CHGNet 0.3.0 (machine-learned potential) gives the (0001) hcp iridium surface (20.0 Å thin film) a surface energy per unit area of 1.70 J/m^2.
r²SCAN gives the (111) L12 ScPt$_3$ surface (space group Pm-3m) (9.2 Å thin film) (remark: doubtful: it includes the strain energy of another functional's geometry) a surface energy per unit area of 1.97 J/m^2.